DFT results

PBE+D3(BJ) predicts that InAlSbBi in R3m, #160 has a volume of 33.9 Å³ per atom.

PBEsol+D3(BJ) gives the neutral fluorine vacancy (V_{F}) in alpha-AlF₃ in R3̄c, #167 (32-atom cell) a net spin moment of the cell of 1 μB and a largest spin moment on one atom of 0.351 μB.

r²SCAN+D3(BJ)-ATM predicts that LaGe₂TaO₈ in I4̄m2, #119 has an elastic constant C44 of 57.06 GPa, a highest zone-centre vibration of the computed cell of 895.7 cm⁻¹, a Poisson's ratio (Hill average) of 0.339, a longitudinal speed of sound in a polycrystal of 6.560 km/s, a transverse speed of sound in a polycrystal of 3.237 km/s and an elastic Debye temperature of 464.9 K.

DFT-PBE predicts that ordered Sn₀.₂₅Si₀.₇₅ in P4̄m2, #115 has a lattice constant a of 4.060 Å and a lattice constant c of 5.797 Å.

In the lab, Zr (α (hcp), P63/mmc) shows a mean surface energy of 1.9 J/m². r²SCAN+rVV10 gives α-Zr(112̄0) (8.0 Å film) (remark: doubtful: it includes the strain energy of another functional's geometry) a surface energy of 1.94 J/m².

DFT-PBE gives Cu₃Sn(0001) in P6₃/mmc, #194 (4.3 Å film) a work function of 4.37 eV.

PBE+D3(BJ) gives phosphorus replacing sulfur (P_{S}) in WS₂ in P6₃/mmc, #194 (1 in 16) a substitution energy of 1.82 eV.

AM05 gives SnSi3Ge4 in Fmm2 a density of states within about 0.4 eV of the Fermi level of 0.033 states/eV per atom and an energy of mixing from SnGe and SiGe in the Pmma structure of 21.25 meV/atom.